DFT results

Crystal & Symmetry & Functional & Remark & E$_{form}$ [eV per atom] \\
\hline
ZrPt$_{2}$S$_{2}$Se$_{4}$ & No. 8 & rVV10 & - & -0.72 \\
Ba4HfGe3O12 & P4/mmm & DFT-LDA & doubtful: it includes the strain energy of another functional's geometry & -2.91 \\
Mo$_{2}$IrNi & No. 65 & MACE-MPA-0 (machine-learned potential) & - & -0.12 \\
ordered In$_{0.2}$Ga$_{0.8}$N & No. 44 & DFT-LDA & doubtful: it includes the strain energy of another functional's geometry & -0.66 \\
CsRbLi$_{2}$S$_{2}$ & No. 99 & OFR2 & - & -1.29 \\
Au$_{2}$AgAl & No. 123 & r²SCAN+D3(BJ) & - & -0.25 \\
CdHgZn$_{2}$Te$_{4}$ & No. 111 & WC & doubtful: it includes the strain energy of another functional's geometry & -0.30 \\
ordered Hg$_{0.25}$Mg$_{0.75}$Te & No. 215 & DFT (PBEsol) & - & -0.65 \\
MgSrCu$_{2}$ & No. 194 & r2SCAN meta-GGA & - & -0.05 \\
ordered MoGe$_{0.5}$Sn$_{0.5}$ & No. 166 & DFT (PBEsol) & - & 0.77 \\
VNi$_{2}$Si$_{2}$ & No. 139 & N12 & - & -0.62 \\
Rh$_{3}$Cu$_{6}$In$_{2}$Sn & No. 12 & r²SCAN+D3(BJ)-ATM & - & -0.19 \\